Computed values

r2SCAN with HSE06 band edges predicts that a S vacancy (V<sub>S</sub>) in SrCuSF (space group P4/nmm, No. 129) (in the growth that favours it most) has a formation energy with Fermi level in mid gap of 2.36 eV.